Simulation summary

With rev-vdW-DF2, we obtain for α-Nb2C (Pnma, orthorhombic) an ω_max (no LO–TO splitting) of 661 cm-1, a zero-point vibrational energy (ZPVE) of 0.063 eV per atom and a phonon entropy at 298 K per mole of formula units of 61.3 J/(mol K).
With r2SCAN+rVV10, we obtain for a dangling bond of Si3≡C• type near the SiO2 interface with both polar faces of 4H-SiC (model 4) (0.8 Å into the 4H-SiC from interface 2, the C face, (000-1), of 4H-SiC against SiO2, total charge 0, reaction: C• + H2 → C-H + H) (remark: one path at one site in one model; the same calculation in HSE06 missed its lab check) an energy of the initial state with respect to the neutral dangling bond plus free H2 of 0.52 eV, a transition-state energy relative to the isolated neutral dangling bond and gas-phase H2 of 0.64 eV and a reaction energy from isolated reactants to isolated products of 0.30 eV.
With scalar-relativistic MP2, we obtain for a free pair of neutral zinc and thallium atoms (lowest-lying state found, central collision (b = 0), energy in the centre-of-mass frame) (remark: not checked against measurements) a minimum internuclear distance at a collision energy of 300 eV of 0.916 angstrom.
Calculations on the gas-phase dissociation Ru(CO)2(CNMe) → Ru(CO)(CNMe) + CO (CNMe: methyl isocyanide) with r2SCAN-D4//ωB97X-D3(BJ) (remark: not checked against measurements; a ground state's spin is unsure) yield a 0 K bond dissociation energy of 2.01 eV.
Calculations on a free pair of neutral sodium and cobalt atoms (for the lowest state found, signed by the polarity of the cobalt end) with scalar-relativistic r2SCAN yield a dipole moment μ at an interatomic distance of 0.15 Å of -1.61 D, a dipole moment μ at an interatomic distance of 0.2 Å of -1.11 D, a dipole moment μ at an interatomic distance of 0.25 Å of -0.78 D, a dipole moment μ at an interatomic distance of 0.3 Å of 1.13 D, a dipole moment μ at an interatomic distance of 0.35 Å of 2.78 D and a dipole moment μ at an interatomic distance of 0.4 Å of 2.00 D.
With r2SCAN ΔSCF on r2SCAN+rVV10 geometries, we obtain for an O atom (in ClMoO2; bonded to Mo; accepting an H bond from O; one of 2 alike) of the adsorbed product of the step O-H* + MoO2Cl2 → O-MoO2Cl* + HCl on hydroxylated MgO(111), with 13.1 bridging OH per nm² (coverage 1.09 per nm²) (remark: not checked against measurements; the product may have lower forms) an initial-state contribution to the O 1s core-level shift relative to O bonded to Mo in gas-phase MoO2Cl2 of -3.95 eV.
Calculations on Te at the O position (Te_O) in α-quartz SiO2 (P3221, trigonal) (spin magnetic moments of 2 and 1 μB in charge states +2 and +1, respectively, metastable in charge state +2) with HISS (remark: the carrier changes its orbital on the way; one vibration describes it poorly; such barriers missed their lab check, and real ones can be far lower) yield an activation barrier for capture of an electron at charge +2, Marcus model of 2.39 eV, an Eb,p (classical, CC diagram, q = +1 before capture) of 0.00 eV and a Marcus activation energy for hole capture by the defect in charge state +1 of 0.01 eV.
With HSE06, we obtain for V_O in a-Ga2O3 (180-atom cell, configuration 6) (remark: a learned potential made the glass; not checked against measurements; corrected for the glass's own relaxation) a long-range Em from the lowest-energy site in the +2 charge state of 1.78 eV.
Calculations on the reaction Hf-N + H2O → Hf-OH + H-N of one molecule with one Hf-N bond in a-Hf2Si2O5N2 (at one 2.17 Å bond picked as typical, with the attacked Hf bonded to 3 N and 5 O, and the leaving N to 1 Si and 3 Hf at angles of 90°, 109° and 125° to the bond, in the product) with r2SCAN+rVV10 (remark: a learned potential made the glass; other bonds change too; the attacked bond doesn't fully break) yield a r(Hf_attacked–N_leaving) of 2.36 angstrom, a Hf(attacked)–O(molecule) distance of 2.23 angstrom, an internuclear distance r from the transferred H to the O of the attacking molecule of 3.28 angstrom and a d(N_leaving–H_transferred) of 1.04 angstrom.
Calculations on cubic MgAg2Cd (Fm-3m, cubic) ((111)-oriented single crystal, current direction [10-1], completely diffuse boundary scattering at the surfaces) with r2SCAN + a Boltzmann size-effect model (remark: not checked against measurements; its bulk resistivity comes from a calculation that missed its lab check) yield a resistivity of a 5 nm wide square wire at 295 K of 25.3 uOhm cm, a resistivity of a 10 nm wide square wire at 295 K of 14.7 uOhm cm and a resistivity of a 20 nm wide square wire at 295 K of 9.37 uOhm cm.
Calculations on a surface O atom (bonded to H and 2 Hf; 0.1 Å above the adsorbate-free surface's top heavy atom) beside reacted EtSH (split into C2H5S (on Hf) and H (on O)) on clean (001)-oriented monoclinic HfO2 surface (adsorption density 0.95 nm⁻²) with r2SCAN on r2SCAN+rVV10 geometries (remark: the surface is metastable, as it has a lower form; other products may be lower) yield a ground-state q_Bader(O) of -1.38 e and a final-state Bader charge of O, including the core-hole charge of -1.02 e.
Calculations on gaseous W(NO)⁻ (triplet, anion of: nitrosyltungsten) with ωB97M-V//ωB97X-D3(BJ) (remark: the singlet is spin-contaminated, so the true gap is probably about twice this; a ground state's spin is unsure; spin-contaminated) yield a singlet energy relative to the triplet (without ZPE) of 0.49 eV.
Calculations on tetragonal (P42/nmc) ZrO2 with Y on 6.25% of the cation sites and Ta on 6.25% of the cation sites (stress-free, one quasi-random Zr28Y2Ta2O64 cell) with HSE06 (remark: not checked against measurements) yield a direction-averaged optical permittivity of 4.70.
Calculations on an O vacancy with added NH near the interface of amorphous SiO2 on amorphous InGaZnO4 (model 2) (1.3 Å into the amorphous InGaZnO4 from interface 2) with HSE06 (remark: one site in one model; shallow levels aren't counted; the passivant doesn't stay bonded at the defect; includes a wider rearrangement of the stack; its depth differs with its charge) yield a stable charge state at the VBM of amorphous InGaZnO4 of 4 e and a stable charge state at the CBM of amorphous InGaZnO4 of 0.00 e.
With r2SCAN-D4//ωB97X-D3(BJ), we obtain for electron-impact ion-pair formation from gas-phase Ir(O2CH)3 yielding Ir(O2CH)2⁺ and O2CH⁻ (remark: not checked against measurements) a thermochemical reaction threshold ΔE(0 K) of 8.57 eV.
With B2GP-PLYP-D3(BJ)//ωB97X-D3(BJ), we obtain for the gas-phase dissociation SnCl2(OMe2) → SnCl2 + Me2O (remark: not checked against measurements) a 0 K bond dissociation energy of 0.78 eV.
Calculations on the reaction Al(C2H5)2(Cp)* → Al(C2H5)(Cp)* + C2H5* on Al/Ir-terminated IrAl(110) with r2SCAN+rVV10//rev-vdW-DF2 (remark: this method puts whole depositions too far uphill) yield a reaction energy with each species adsorbed separately of -0.28 eV.
Calculations on Ga-substituted Si3Ge (P-4m2, 2.08% of Ge atoms replaced, dopant density 2.5×10²⁰ cm⁻³) (long-range-ordered alloy, regularly spaced neutral dopants, constrained to the pristine r2SCAN cell, no SO coupling) with LAK on r2SCAN geometries (remark: not checked against measurements) yield a v_doped/v_undoped (band velocity at the Fermi surface, supercell folding corrected) of 0.98, a fraction of spectral weight remaining in the unfolded band at the Fermi surface (FS) of 94 %, a projection of the band onto Ga atoms at the Fermi surface of 2.5 % and a contribution of the replaced host atom to the band at the Fermi surface before doping of 0.7 %.
Calculations on the gas-phase dissociative ionization e⁻ + V(NMe2)2 → V(NMe2)⁺ + NMe2 + 2 e⁻ with B2GP-PLYP-D3(BJ)//ωB97X-D3(BJ) (remark: not checked against measurements) yield a thermochemical reaction threshold ΔE(0 K) of 9.33 eV.
Calculations on the gas-phase dissociative ionization e⁻ + Sb(OEt)3 → Sb(OEt)2 + OEt⁺ (rearranged) + 2 e⁻ with r2SCAN-D4//ωB97X-D3(BJ) (remark: not checked against measurements) yield a thermochemical reaction threshold ΔE(0 K) of 9.48 eV.
Calculations on the gas-phase dissociation SnMe3(vinyl) → SnMe3 + C2H3 with ωB97M-V//ωB97X-D3(BJ) (remark: not checked against measurements) yield a 0 K bond dissociation energy of 3.31 eV.
Calculations on gaseous Bi(OH) (name: hydroxobismuth) with ωB97M-V without VV10//ωB97X-D3(BJ) yield a permanent dipole moment (PDM) of 2.06 D.
With HSE06-D3(BJ)//r2SCAN+rVV10 with a CCSD(T) cluster correction, we obtain for the reaction BH3(g) → BH2* + H* (dissociative adsorption) at two bonded surface atoms (bare Ge and bare Ge) on Ge(110) surface with its remaining dangling bonds terminated by H (surface supercell of 1.36 nm²) (remark: r2SCAN+rVV10 missed its lab check on barriers) an Ea from the start of the path of 0.19 eV, an ETS relative to separated reactants of -0.69 eV and an activation energy of the reverse reaction of 0.70 eV.
With r2SCAN+rVV10, we obtain for a free-standing (111) film of 5 cation layers cut from cubic P-43m ZrO2 (at +1.5% biaxial strain, bare, held to its symmetry) (remark: not checked against measurements; keeps its phase only while its symmetry is held; the k-mesh can miss a band edge) an E_vac − E_CBM(bulk) at the surface with the higher vacuum level of 2.95 eV and a bulk-based EA of the surface with the lower E_vac of 2.87 eV.